Computed values

Calculations on NbTaAu5AgS8 (P-4m2, #115) with DD-r2SCANH yield a computed band-gap energy of 1.77 eV.